Cu2CoSnSe4 (C2) (+3% biaxial strain in the (001) plane) was studied in r2SCAN, where its largest single-site spin moment (m_max) equals 2.338 μ_B.